First-principles data

P$_{4}$Se$_{2}$S$_{3}$ (space group C2/c), on the lattice of As4Se2S3 by HSE06+D3(BJ) → onset of strong absorption (10 per μm) 2.141 eV, reflectance at 589 nm 30.71 %, refractive index at 589 nm 3.450, refractive index at 193 nm 2.295, extinction coefficient at 193 nm 1.476
CaSbSe$_{3}$ (space group R-3), on the lattice of CaSbS3 by PBE0-1/3 → calculated smallest direct gap 3.293 eV
AuCuRb$_{2}$C$_{4}$ (space group P4/mmm) by r2SCAN → lattice constant a 4.497 Å, lattice constant c 10.11 Å, density 3.895 g/cm³, mean distance to the nearest neighbour 1.904 Å
IrCo$_{5}$ (space group P4/mmm), -0.5% biaxial strain in the (001) plane by PBEsol → density of states within about 0.2 eV of the Fermi level 1.294 states/eV per atom, spin polarisation near the Fermi level -40.74 %, largest spin moment on one atom 1.657 μB, energy relative to the unstrained cell 0.602 meV/atom, mean in-plane stress, positive in tension -1.649 GPa
CAuClSe (space group Cmcm), -0.5% biaxial strain in the (010) plane by SevenNet-0+D3(BJ) (machine-learned potential) (remark: doubtful: it relaxed to a cell whose proportions differ from the given one's by over 8%) → volume 31.5 Å³ per atom
ordered KZr$_{0.5}$Ti$_{0.5}$O$_{3}$ (space group Cm), +0.8% uniaxial strain along [100] by r2SCAN → energy relative to the unstrained cell 0.278 meV/atom, uniaxial stress, positive in tension 0.828 GPa
MoIrSi (space group P-62m) by MACE-MPA-0 (machine-learned potential) (remark: without LO-TO splitting) → highest zone-center phonon frequency 389 cm⁻¹
PdIr$_{3}$Sc$_{2}$Si$_{4}$ (space group P-4m2) by PBEsol+U → density of states within about 0.2 eV of the Fermi level 0.410 states/eV per atom
Mn$_{2}$HfP$_{2}$ (space group I4/mmm) by WC → density of states within about 0.2 eV of the Fermi level 0.685 states/eV per atom
Mn$_{3}$Si$_{2}$Te$_{6}$ (space group P-31c) by MS0 (remark: not the ground state) → net magnetic moment 1.36 μB per atom
BiIn$_{2}$Sb (space group P2$_{1}$/m), +1.5% biaxial strain in the (100) plane by MACE-MPA-0 (machine-learned potential) → volume 31.7 Å³ per atom
YMn2Co2 (space group I4/mmm), +0.5% biaxial strain in the (110) plane by MACE-MPA-0 (machine-learned potential) → energy relative to the unstrained cell 0.410 meV/atom, mean in-plane stress, positive in tension 0.851 GPa
PbNbAs (space group P4/nmm) by PBEsol → density of states within about 0.2 eV of the Fermi level 0.501 states/eV per atom
GeS (space group Amm2) by r2SCAN+rVV10 → reflectance at 589 nm 42.20 %, refractive index at 589 nm 4.413, extinction coefficient at 589 nm 1.113, refractive index at 193 nm 1.669, extinction coefficient at 193 nm 2.267 [observed: GeS (Pnma): refractive index = 3.5 (single crystal, 298 K, zero-frequency limit, electronic part only)]
AlB$_{2}$ (space group P6/mmm) by r2SCAN → lowest optical phonon at the zone centre (negative if imaginary) 303.7 cm⁻¹
ReWTe$_{4}$ (space group Cmm2) by rMS-RPBEl (remark: doubtful: it includes the strain energy of another functional's geometry) → formation energy 0.02 eV per atom